DFT results

We ran ωB97M-V/SMD//B3LYP-D4 with no outer waters on the [Ru(C6H4O2)2(OH)(H2O)]²⁻ anion in water (octahedral, doublet, ligand bound by 4 phenolic O; ligand, in any protonation state: catecholate) and found that its intrinsic atomic orbital charge on Ru is 1.25 e, its mean intrinsic atomic orbital charge per catecholate ligand is -1.40 e, its intrinsic atomic orbital charge on the water ligand is 0.14 e, its intrinsic atomic orbital charge on the hydroxide ligand is -0.59 e, its intrinsic atomic orbital charge on the most positive H is 0.431 e and its spin population on Ru is 0.83.